Compound, Symmetry, Method, Elastic constant C11 [GPa], Elastic constant C12 [GPa], Elastic constant C13 [GPa], Elastic constant C33 [GPa], Elastic constant C44 [GPa]
CuGe4S2Se3, R3m, PET-OMAD-S (machine-learned potential), 63.10, 73.89, 30.07, 42.25, -32.58